## [Ga(C2O4)(OH)(H2O)3](aq), octahedral, singlet, ligand bound by 2 carboxyl O; ligand, in any protonation state: oxalate
ωB97M-V/SMD//B3LYP-D4 with no outer waters results
smallest Ga–O_carboxyl WBI: 0.42
WBI_max for Ga–O(carboxyl): 0.43
Wiberg bond order of the Ga–hydroxide bond: 0.67
WBI_min(Ga–OH2): 0.32
maximum Ga–OH₂ Wiberg bond index: 0.33

## [Ga(C3H2O4)(H2O)4]⁺ dissolved in water, octahedral, singlet, ligand bound by 2 carboxyl O; ligand, in any protonation state: malonate
ωB97M-V/SMD//B3LYP-D4 with no outer waters results
smallest Ga–O_carboxyl WBI: 0.49
WBI_max for Ga–O(carboxyl): 0.50
WBI_min(Ga–OH2): 0.37
maximum Ga–OH₂ Wiberg bond index: 0.38